First-principles data

Task: estimate the N12 result for the (110) surface plane of IrRhNi2Al4 in P4/mmm (d_slab = 10.4 Å).
Answer: DOS near E_F (about ±0.2 eV) 0.449 states/eV per atom